Calculated properties

| Formula | Symmetry | Theory | Result |
|---|---|---|---|
| MgTa2Co2 | P4/mbm | r2SCAN | total DOS at the Fermi energy calculated with SOC 0.36 per eV per atom; E_coh (SOC) 5.23 eV atom⁻¹ |
| BaNiPaSe4 | P21/m | r²SCAN+rVV10 | total DOS at the Fermi energy calculated with SOC 0.29 per eV per atom |
| Sr2Au2Zn | C2/m | r2SCAN | total DOS at the Fermi energy calculated with SOC 0.46 per eV per atom |
| Ca8BiAs5 | I-4 | r²SCAN+rVV10 | total DOS at the Fermi energy calculated with SOC 0.44 per eV per atom |
| Ce5AgSn3 | P63/mcm | r2SCAN | total DOS at the Fermi energy calculated with SOC 0.77 per eV per atom |
| BaNiPtIn2 | P4/nmm | r2SCAN | total DOS at the Fermi energy calculated with SOC 0.58 per eV per atom |
| SnNb3Se6 | P6322 | r2SCAN | total DOS at the Fermi energy calculated with SOC 0.35 per eV per atom |
| Sc4CoIr2Zn | R-3m | r2SCAN | total DOS at the Fermi energy calculated with SOC 0.37 per eV per atom; E_coh (SOC) 5.13 eV atom⁻¹ |
| La4IrSi | P21/m | r2SCAN | total DOS at the Fermi energy calculated with SOC 0.92 per eV per atom; E_coh (SOC) 4.99 eV atom⁻¹ |
| Na2U2HfTe6 | C2/m | r²SCAN+rVV10 | total DOS at the Fermi energy calculated with SOC 0.14 per eV per atom |
| Ni6AlSn | P4/mmm | r2SCAN | total DOS at the Fermi energy calculated with SOC 0.42 per eV per atom |
| Rh2Pt8Zn | C2/m | r2SCAN | total DOS at the Fermi energy calculated with SOC 1.28 per eV per atom; E_coh (SOC) 4.97 eV atom⁻¹ |
| YHf2Cu4Si4 | Immm | r2SCAN | total DOS at the Fermi energy calculated with SOC 0.38 per eV per atom; E_coh (SOC) 5.16 eV atom⁻¹ |
| Cs5Np2F12 | C2/m | r2SCAN | total DOS at the Fermi energy calculated with SOC 0.48 per eV per atom |
| Y3PdTe2 | C2/m | r²SCAN+rVV10 | total DOS at the Fermi energy calculated with SOC 0.56 per eV per atom |
| NdAuGe | P63mc | r2SCAN | total DOS at the Fermi energy calculated with SOC 0.26 per eV per atom |